bare tungsten(110), reaction Hthd → thd* + H* (by O-H scission; Hthd = 2,2,6,6-tetramethyl-3,5-heptanedione (enol)), A = 1.48 nm² per cell by r2SCAN+rVV10 → Bader charge of the reacting W atom at the transition state 0.40 e, Bader charge of the reacting H atom at the transition state 0.24 e